Computed values

B2GP-PLYP-D3(BJ)//ωB97X-D3(BJ) predicts that the gas-phase dissociative ionization e⁻ + Mg(vinyl)2 → Mg(vinyl) + C2H3⁺ + 2 e⁻ (remark: not checked against measurements) has a 0 K thermochemical limit for the reaction of 11.61 eV.
ωB97M-V//ωB97X-D3(BJ) gives the gas-phase dissociative ionization e⁻ + Si(NMe2) → Si + NMe2⁺ + 2 e⁻ (remark: not checked against measurements; a ground state's spin is unsure; the ion is taken intact, though it has a lower isomer) a 0 K thermochemical limit for the reaction of 12.76 eV.
B2GP-PLYP-D3(BJ)//ωB97X-D3(BJ) gives the gas-phase dissociative ionization e⁻ + PhCF3 → Ph + CF3⁺ + 2 e⁻ (parent molecule: trifluoromethylbenzene) (remark: this method's mean absolute error is over its lab check's limit) a 0 K thermochemical limit for the reaction of 13.74 eV.
r²SCAN-D4//ωB97X-D3(BJ) predicts that the gas-phase dissociative ionization e⁻ + AlF3(SMe2) → AlF2(SMe2)⁺ + F + 2 e⁻ (remark: not checked against measurements) has a 0 K thermochemical limit for the reaction of 13.10 eV.
PBE0-D3(BJ)//ωB97X-D3(BJ) predicts that the AlCl⁺ + NCO + 2e⁻ channel in electron ionization of gas-phase AlCl(NCO) (remark: not checked against measurements) has a 0 K thermochemical limit for the reaction of 12.38 eV.
PBE0-D3(BJ)//ωB97X-D3(BJ) gives the gas-phase ion-pair formation e⁻ + W(CO)(NH3) → W(NH3)⁻ (as loosely held pieces) + CO⁺ + e⁻ (remark: not checked against measurements) a 0 K thermochemical limit for the reaction of 15.52 eV.
r²SCAN-D4//ωB97X-D3(BJ) predicts that the SiF2I + Cl⁺ + 2e⁻ channel in the electron ionization of gas-phase SiF2ClI (remark: not checked against measurements) has a 0 K thermochemical limit for the reaction of 17.69 eV.
PBE0-D3(BJ)//ωB97X-D3(BJ) gives the ionizing electron–FeH(CO)4 collision producing FeH(CO)3 + CO⁺ + 2e in the gas phase (remark: not checked against measurements) a 0 K thermochemical limit for the reaction of 15.36 eV.
PBE0-D3(BJ)//ωB97X-D3(BJ) gives the gas-phase ion-pair formation e⁻ + Si(OMe)3(OPh) → Si(OMe)3⁺ + OPh⁻ + e⁻ (remark: not checked against measurements) a 0 K thermochemical limit for the reaction of 8.35 eV.
ωB97M-V//ωB97X-D3(BJ) gives the InH2(PH3)⁻ + H dissociation channel of electron attachment to an isolated InH3(PH3) molecule (remark: not checked against measurements) a 0 K thermochemical limit for the reaction of 1.91 eV.
PBE0-D3(BJ)//ωB97X-D3(BJ) predicts that the OsCl⁻ + O dissociation channel of electron attachment to an isolated OsOCl molecule (remark: not checked against measurements) has a 0 K thermochemical limit for the reaction of 4.17 eV.
B2GP-PLYP-D3(BJ)//ωB97X-D3(BJ) gives the GaH⁺ + AsH3 + 2e⁻ channel in electron ionization of gas-phase GaH(AsH3) (remark: not checked against measurements) a 0 K thermochemical limit for the reaction of 8.58 eV.
PBE0-D3(BJ)//ωB97X-D3(BJ) gives the gas-phase ion-pair formation e⁻ + BCl(NMe2)2 → BCl(NMe2)⁺ + NMe2⁻ + e⁻ (remark: not checked against measurements) a 0 K thermochemical limit for the reaction of 10.66 eV.
PBE0-D3(BJ)//ωB97X-D3(BJ) gives the gas-phase dissociative electron attachment e⁻ + SeH(OiPr) → Se(OiPr) + H⁻ (remark: not checked against measurements) a 0 K thermochemical limit for the reaction of 2.26 eV.
r²SCAN-D4//ωB97X-D3(BJ) gives the gas-phase DEA channel SiCl(NH2)3 + e⁻ → SiCl(NH2)2⁻ + NH2 (remark: not checked against measurements) a 0 K thermochemical limit for the reaction of 3.11 eV.
r²SCAN-D4//ωB97X-D3(BJ) gives the gas-phase dissociative ionization e⁻ + GaHF → GaF + H⁺ + 2 e⁻ (remark: not checked against measurements) a 0 K thermochemical limit for the reaction of 14.61 eV.
B2GP-PLYP-D3(BJ)//ωB97X-D3(BJ) predicts that the gas-phase dissociative ionization e⁻ + GaCl2(OPh) → GaCl2 + OPh⁺ + 2 e⁻ (remark: not checked against measurements) has a 0 K thermochemical limit for the reaction of 11.56 eV.
PBE0-D3(BJ)//ωB97X-D3(BJ) predicts that the gas-phase ion-pair formation e⁻ + InF3(OMe2) → InF3⁻ + Me2O⁺ + e⁻ (remark: not checked against measurements) has a 0 K thermochemical limit for the reaction of 8.21 eV.
B2GP-PLYP-D3(BJ)//ωB97X-D3(BJ) gives the ionizing electron–C5F10O collision producing CF3CFC(O)CF3 + CF3⁺ + 2e in the gas phase (parent molecule: perfluoro(3-methyl-2-butanone)) (remark: this method's mean absolute error is over its lab check's limit) a 0 K thermochemical limit for the reaction of 12.39 eV.
B2GP-PLYP-D3(BJ)//ωB97X-D3(BJ) predicts that the gas-phase dissociative electron attachment e⁻ + Ru(Me-amd)2(CO)2 → Ru(Me-amd)(CO)2 + Me-amd⁻ (Me-amd: N,N'-dimethylacetamidinato) (remark: not checked against measurements) has a 0 K thermochemical limit for the reaction of 1.54 eV.
ωB97M-V//ωB97X-D3(BJ) predicts that the gas-phase dissociative electron attachment e⁻ + Si(OH)2(OEt)2 → Si(OH)2(OEt)⁻ + OEt (remark: not checked against measurements; a structure keeps a stray imaginary mode) has a 0 K thermochemical limit for the reaction of 3.82 eV.
B2GP-PLYP-D3(BJ)//ωB97X-D3(BJ) gives the gas-phase ion-pair dissociation e⁻ + SiFBr2 → SiFBr⁺ + Br⁻ + e⁻ (remark: not checked against measurements) a 0 K thermochemical limit for the reaction of 8.61 eV.
PBE0-D3(BJ)//ωB97X-D3(BJ) predicts that the gas-phase dissociative electron attachment e⁻ + MoF5(NHtBu) → MoF4(NHtBu) + F⁻ (remark: not checked against measurements) has a 0 K thermochemical limit for the reaction of -0.09 eV.
ωB97M-V//ωB97X-D3(BJ) predicts that the IrH + Cl⁺ + 2e⁻ channel in the electron ionization of gas-phase IrHCl (remark: not checked against measurements) has a 0 K thermochemical limit for the reaction of 16.39 eV.
r²SCAN-D4//ωB97X-D3(BJ) predicts that the gas-phase ion-pair dissociation e⁻ + GeCl3(NH2) → GeCl2(NH2)⁺ + Cl⁻ + e⁻ (remark: not checked against measurements) has a 0 K thermochemical limit for the reaction of 7.98 eV.
r²SCAN-D4//ωB97X-D3(BJ) predicts that formation of the C6H6⁺ fragment ion via e⁻ + Ru(C6H6) → Ru + C6H6⁺ + 2e⁻ in the gas phase (remark: not checked against measurements; an atom's spin-orbit lowering may be too small) has a 0 K thermochemical limit for the reaction of 10.92 eV.
ωB97M-V//ωB97X-D3(BJ) predicts that the gas-phase dissociative ionization e⁻ + Mo(MeCp)(CO)(NO) → Mo(CO)(NO) + MeCp⁺ + 2 e⁻ (remark: not checked against measurements; the double hybrid and the other functionals disagree; a ground state's spin is unsure) has a 0 K thermochemical limit for the reaction of 12.56 eV.
r²SCAN-D4//ωB97X-D3(BJ) predicts that the InO⁻ + I dissociation channel of electron attachment to an isolated InOI molecule (remark: not checked against measurements) has a 0 K thermochemical limit for the reaction of 0.07 eV.
ωB97M-V//ωB97X-D3(BJ) predicts that the reaction Al(CF3)(g) + e⁻ → Al⁺(g) + CF3(g) + 2e⁻ (remark: not checked against measurements) has a 0 K thermochemical limit for the reaction of 8.87 eV.
B2GP-PLYP-D3(BJ)//ωB97X-D3(BJ) predicts that the gas-phase DEA channel BF3(py) + e⁻ → F⁻ + BF2(py) (py: pyridine) (remark: not checked against measurements) has a 0 K thermochemical limit for the reaction of 2.52 eV.
B2GP-PLYP-D3(BJ)//ωB97X-D3(BJ) gives the gas-phase dissociative ionization e⁻ + SiH3(NEtMe) → SiH3⁺ + NEtMe + 2 e⁻ (remark: not checked against measurements) a 0 K thermochemical limit for the reaction of 11.78 eV.
CCSD(T)//ωB97X-D3(BJ) predicts that the gas-phase dissociative ionization e⁻ + Ga(OiPr) → Ga⁺ + OiPr + 2 e⁻ (remark: not checked against measurements) has a 0 K thermochemical limit for the reaction of 10.21 eV.